Computed values

compound, space group, case, method, remark, ΔH_f [eV atom⁻¹]
Hf2Zr2H7O, Cmm2, 1 + 1 superlattice, AM05, doubtful: it includes the strain energy of another functional's geometry, -0.9
monoclinic Nb2Ta2Si3Ge, Pm, -, DFT-r2SCAN, doubtful: it includes the strain energy of another functional's geometry, -0.3
orthorhombic NiPtCoFe, Pmmm, -, PET-OMat-S (machine-learned potential), -, -0.2
Hf4Pt2AlGa, Pmmm, 2 + 2 superlattice, MACE-MPA-0 (machine-learned potential), -, -0.7
tetragonal ZrHfGeSiO8, I-4, "SL with (m, n) = (1, 1)", DFT-r2SCAN, -, -3.1
Co4AgAuZn2, P2/m, 1 + 1 superlattice, DFT (LDA), -, 0.2
VSSe, -, nanosheet, DFT (LDA), doubtful: it includes the strain energy of another functional's geometry, -0.8
TaNb5C6, P-62m, -, DFT-r2SCAN, -, -0.6
GaInS2, -, nanosheet, PBE+D3(BJ), -, -0.6
orthorhombic TiNb2HfSi8, Amm2, -, DFT-PBE, doubtful: it includes the strain energy of another functional's geometry, -0.5
trigonal Au6Rb2P2IBr, P3m1, "SL with (m, n) = (2, 2)", SevenNet-l3i5 (machine-learned potential), -, -0.4
trigonal Mo2Ti2CN3, P3m1, -, DFT-PBEsol, -, -0.9
tetragonal Si3GeSn2, I-4m2, -, DFT-PBEsol, -, 0.1
ScSbSe2Te, -, nanosheet, revTPSS, doubtful: it includes the strain energy of another functional's geometry, -0.8
TiSSe, -, sheet, rev-vdW-DF2, -, -1.3
ZrTiBr2, -, sheet, DFT-r2SCAN, doubtful: it includes the strain energy of another functional's geometry, -1.0
rhombohedral CdPbSeTe, R3m, -, DFT-PBEsol, -, -0.4
PtPdTe2Se2, P2, 2 + 2 superlattice, DFT-PBE, doubtful: it includes the strain energy of another functional's geometry, -0.3
SnBiSbTe4, -, sheet, rev-vdW-DF2, -, -0.2
hexagonal NbTaLi2N2Cl2, P-6m2, "SL with (m, n) = (3, 3)", DFT-PBEsol, -, -1.0
trigonal Pb2GeSn, P3m1, -, DFT-PBE, -, 0.2
rhombohedral ZnSnO3 (zinc tin trioxide), R3m, -, DFT-PBEsol, -, -1.5
orthorhombic Co2GeSi, Pmn2_1, -, PET-OMat-S (machine-learned potential), -, -0.3
orthorhombic NiFeHf, Imma, "SL with (m, n) = (1, 1)", MACE-MPA-0 (machine-learned potential), -, -0.4